Computed values

HISS + transition-state theory with r2SCAN prefactors gives the interstitial O2 molecule in InGaZnO4 (amorphous, 3 K/ps cooling) (mean over near-void sites) (remark: a learned potential made the glass; not checked against measurements; it may sooner change its charge at most sites; a lower hop is often missed; one hop doesn't show how mobile it is) a log10 of the lowest-barrier hop's rate per second (charge 0, O2 moves to another place, at 100 °C) of -12.4, a log10 of the lowest-barrier hop's rate per second (charge 0, O2 moves to another place, at 250 °C) of -5.4 and a log10 of the lowest-barrier hop's rate per second (charge 0, O2 moves to another place, at 400 °C) of -1.5.
r2SCAN on HSE06 geometries gives Lu on Hf's site in HfO2 in Pca21 (charge 0, spin 1/2, about C1 symmetry, nucleus: Lu with 7 O at 2.13 to 2.43 Å, part of the defect, 4.66 Å from the atom with the most spin) (remark: a lower, rearranged state exists; the defect's images may have set the spin's place; the electron may be partly the host's own) a net spin on the atom (in its Voronoi cell) of 0.014 electrons.
RPBE on rescaled r2SCAN geometries predicts that a free-standing [2-1-10] nanowire (d = 0.58 nm) of Al3 Pt2 in P-3m1, No. 164 (7-atom Al4Pt3 repeat unit) (remark: this method missed its lab check on elements' work functions) has a work function of 4.33 eV.
DFT (r2SCAN) gives a Ga atom (bonded to 5 O; to 4 O without the defect; 2.54 Å from the defect) at interstitial H (charge -1; as a hydroxyl; nearest metals Ga at 2.3 Å, Ga at 2.5 Å, Ga at 2.6 Å, Ga at 2.7 Å and Ga at 2.9 Å) in amorphous In-Ga oxide (In:Ga = 1:5) (remark: such values missed their lab check; a learned potential made the glass; metals trap two of the electrons, and in HSE06 such forms are almost never as stable as charge +1; includes a lasting rearrangement of the glass) a quadrupole coupling C_Q of ⁷¹Ga of 15.7 MHz and a field-gradient asymmetry η of 0.57.
DFT (r2SCAN) predicts that an Al dopant on a Si site paired with H in an interstitial position in 4H-carborundum in P63mc, No. 186 (4H polytype, charge 0, on the Si site with 4 C at 1.88 to 1.89 Å, atom: Al with 1 H at 1.71 Å and 3 C at 1.90 to 1.94 Å, part of the defect) has a Bader charge of Al (ground state) of 2.29 e.
transition-state theory with Eckart tunneling on ωB97M-V//ωB97X-D3(BJ) gives the gas-phase ligand exchange SiF4 + SiH(CH3)3 → SiHF3 + SiF(CH3)3 (remark: not checked against measurements) a log10 of the reaction probability per collision (100 °C, high-pressure limit) of -24.4, a log10 of the reaction probability per collision (200 °C, high-pressure limit) of -20.2, a log10 of the reaction probability per collision (300 °C, high-pressure limit) of -17.5 and a log10 of the reaction probability per collision (400 °C, high-pressure limit) of -15.6.
r2SCAN+rVV10 predicts that the tetragonal (P42/nmc) phase of ZrO2 doped with Er on 6.25% of cation sites, with 1.56% of the O sites vacant for charge compensation (in-plane cell vectors of the polar phase's (111) plane scaled by -2% biaxial strain, own orientation of lowest energy, one special quasi-random Zr30Er2O63 cell) (remark: this method missed its lab check) has an energy relative to the polar Pca21 film of -17.9 meV per formula unit.
r2SCAN-D4/SMD//B3LYP-D4 gives the Si-O bond-breaking step in wet etching of Al silicate by aqueous HF plus H3O⁺ (cluster model SiF3-OAl(OH)2(H2O)) (1 M pre-complexed etchant, +3 explicit H2O, associative route) (remark: this method missed its lab check; includes the metal's uptake of water; the metal may hold too few waters; forms with a further bridge, which can be much lower, were left out) a Gibbs energy of the third intermediate relative to the separated reactants (adduct, 25 °C) of -65.2 kJ/mol, a Gibbs energy of the fourth transition state relative to the separated reactants (2 H transfers, 25 °C) of -64.6 kJ/mol, a Gibbs energy of the fourth intermediate relative to the separated reactants (adduct, 25 °C) of -76.7 kJ/mol, a Gibbs energy of the fifth transition state relative to the separated reactants (Si-O breaks, 25 °C) of -26.5 kJ/mol and a Gibbs energy of the product complex relative to the separated reactants (25 °C) of -47.8 kJ/mol.
ωB97M-V/C-PCM//B3LYP-D4 gives the solution-phase reaction HOCl + SiH4 → HCl + SiH3(OH) (solvent: water) (in pure water, 1 M undissociated molecules, continuum solvation only) (remark: checked against only a few measurements) a Gibbs energy of reaction at 25 °C of -328.1 kJ/mol.
transition-state theory on HSE06-D3(BJ)//r2SCAN+rVV10 predicts that the reaction O-SiH3* + iPrOH → O-SiH2(OiPr)* + H2 (co-reactant's ligand exchange; following O-H* + SiH3(NiPr2) → O-SiH3* + HNiPr2; the grafted Si is bonded to one O of the surface) on (101) surface of α-cristobalite SiO2 with 4.9 Q³ silanols per nm² (1.63 nm² surface cell) (remark: r2SCAN+rVV10 missed its lab check on barriers; a higher saddle may lie on the way) has a log10 of the rate of crossing the barrier in s⁻¹ (from the gas at 1 Torr, per free site, 100 °C) of -7.0, a log10 of the rate of crossing the barrier in s⁻¹ (from the gas at 1 Torr, per free site, 200 °C) of -5.7, a log10 of the rate of crossing the barrier in s⁻¹ (from the gas at 1 Torr, per free site, 300 °C) of -4.8, a log10 of the rate of crossing the barrier in s⁻¹ (from the gas at 1 Torr, per free site, 400 °C) of -4.2, a log10 of the rate constant of crossing the barrier in s⁻¹ (from the adsorbed state, 100 °C) of -5.9 and a log10 of the rate constant of crossing the barrier in s⁻¹ (from the adsorbed state, 200 °C) of -2.3.
r2SCAN+rVV10 predicts that wurtzite ZnO containing 8.33 at.% cadmium relative to total cations ((0001) growth plane, 0% biaxial strain, disorder represented by a single quasi-random Zn44Cd4O48 supercell) has a mean Bader charge of Zn of 1.29 e, a mean Bader charge of Cd of 1.21 e and a mean Bader charge of O of -1.28 e.
DFT (r2SCAN) predicts that a C dopant on an As site paired with an O dopant on an As site in AlAs (aluminium arsenide) (charge 0, Cs symmetry, local vibrational mode: the 5th highest of 12 found about its light atoms) (remark: further local modes may be missing) has a share of the mode's kinetic energy (on the defect's O) of 0.72, a share of the mode's kinetic energy (on an Al 1.94 Å from the defect's O, the higher in share of 2 such) of 0.07, a share of the mode's kinetic energy (on an Al 1.94 Å from the defect's O, the lower in share of 2 such) of 0.06, a share of the mode's kinetic energy (on an Al 1.93 Å from the defect's O) of 0.06 and an angle of the motion from a ⟨110⟩ direction (for the defect's O) of 1 degrees.
r2SCAN+rVV10 predicts that the reaction H* + H* → H2(g) (recombinative desorption) at two top atoms that face each other across a trough (Ga-H and N-H) on otherwise clean GaN(10-10) (1.32 nm² cell) (remark: not checked against measurements) has a reaction energy (to the separated products) of 1.44 eV, a reaction energy (to the adsorbed products, before desorption) of 1.28 eV and a desorption energy of the gaseous product of 0.17 eV.
DFT (r2SCAN) gives an O atom (bonded to 3 Ga; 3.22 Å from the defect) at an O vacancy (charge +2; the missing O was bonded to 3 Ga; nearest metals Ga at 2.0 Å, Ga at 2.2 Å, Ga at 2.6 Å, Ga at 3.1 Å and Ga at 3.4 Å) in amorphous Ga2O3 (a-Ga2O3) (remark: not checked against measurements; a learned potential made the glass; without the cell's charged background, about 0.2 eV higher per unit of positive charge; with the core hole its sign may differ) an initial-state O 1s binding-energy shift (relative to its element's mean in the defect-free film) of 0.53 eV and an initial-state O 1s binding-energy shift (relative to the same atom without the defect) of 0.31 eV.
hybrid DFT (HSE06) predicts that a Ti dopant on a B site in zinc-blende boron nitride (charge 0, spin 1/2, about D2d symmetry, nucleus: B with 4 N at 1.53 to 1.58 Å, 2.61 Å from the atom with the most spin, mean of 4 alike) has a quadrupole coupling eQVzz/h of ¹¹B of 0.32 MHz, a field-gradient asymmetry η of 0.66 and a net spin on the atom (in its Voronoi cell) of 0.002 electrons.
optB86b-vdW on r2SCAN geometries predicts that Li migration by the vacancy mechanism in MoN in Pnma (on Mo's site, paired with a vacancy of Mo, axes b < c < a) (remark: not checked against measurements; the perfect host can distort, which makes this less sure; a structure wasn't relaxed in its final electronic state; activation energies built on it missed their lab check) has a migration barrier (along [010]) of 2.58 eV, a upper bound on the migration barrier (within the (100) plane) of 2.77 eV, a upper bound on the migration barrier (in all three dimensions) of 3.45 eV and a top of the highest hop in which the guest moves (above the lowest guest-vacancy pair) of 0.92 eV.